First-principles data

When LaSbSe [Pnma, no. 62] is calculated with r²SCAN+rVV10, the theoretical band gap E_g is 0.00 eV.
When CsAsTeO6 [P6322, no. 182] is calculated with HSE06 hybrid DFT, the theoretical band gap E_g is 4.77 eV.